Calculated properties

HSE06 run on Au2CuSn3(010) slab (space group Cmcm), 11.2 Å film finished: D(E) averaged from about 0.2 eV below to about 0.2 eV above EF = 0.403 states/eV per atom